Simulation summary

We ran DFT (r2SCAN) on the (001) surface plane of As4 Sc5 Se1 [Immm] (terminated by half a plane of ScSe over As) and found that its shift of the outer Sc atoms toward the vacuum, relative to the slab midplane is -0.35 angstrom and its shift of the outer Se atoms toward the vacuum, relative to the slab midplane is 0.04 angstrom.